compound, symmetry, functional, bulk modulus B0 [GPa]
BaLaCo4As4, P4/mmm, DFT (r2SCAN), 87
Bi2NiO6, P42/mnm, DFT (r2SCAN), 158
Mn4Co5Ga, R-3m, DFT (r2SCAN), 179
Mg3Rh3In, R-3m, DFT (r2SCAN), 114
Rh2CuZn3, Cmmm, r²SCAN+rVV10, 179
L12 NbIr3, -, DFT (r2SCAN), 339
Tl2ZrI6, R-3, r²SCAN+rVV10, 14
Na2AgSb, Cmcm, DFT (r2SCAN), 27